DFT results

formula, space group, theory, net magnetic moment μ [Bohr magnetons per atom]
LaW2N3, P4/mmm, DFT (r2SCAN), 0.00
Zn3Sc2N4, P6_3/mmc, DFT (r2SCAN), 0.00
ZrGaSi2, Pmma, DFT (r2SCAN), 0.00
CuZrSbO5, P-1, r2SCAN+rVV10, 0.00